Calculated properties

## monolayer HfSe2 on TiSe2
r²SCAN+rVV10 with HSE06 band edges results
remark: this method failed a lab check: a barrier's change between two contacts, against spectra
n-type Schottky barrier: 0.671 eV
p-type Schottky barrier: 0.465 eV

## P4/nmm HfSiS(001)/F-43m ZnS(100)
r²SCAN+rVV10 with HSE06 band edges results
remark: this method failed a lab check: a barrier's change between two metals on one substrate
n-type Schottky barrier: 2.57 eV
p-type Schottky barrier: 0.83 eV